Computed values

Compound & System & Theory & m(N) within the atomic spheres at t = 4.89 fs [μ_B] & m(N) within the atomic spheres at t = 10.14 fs [μ_B] & m(N) within the atomic spheres at t = 14.96 fs [μ_B] & m(N) within the atomic spheres at t = 21.94 fs [μ_B] & m(N) within the atomic spheres at t = 30.68 fs [μ_B] & m(N) within the atomic spheres at t = 42.5 fs [μ_B] \\
\hline
clean GaN(10-10) surface & recoil ejection of N from the surface, single recoil event of 9.16 eV, N knocked outward at 0° to the surface normal, starting 0.91 Å below the highest atom, 4 N-Ga bonds to the substrate, 0.99 nm² supercell at 0 K & r2SCAN molecular dynamics & 0.00 & 0.00 & 0.00 & 1.03 & 1.31 & 1.56 \\